Sr2Pt6Sn in C2/m, #12 by PET-OMat-S (machine-learned potential) → E_form -0.64 eV/atom
Mg5PbSSe5 in R3, #146 by DFT-LDA (remark: doubtful: it includes the strain energy of another functional's geometry) → E_form -1.09 eV/atom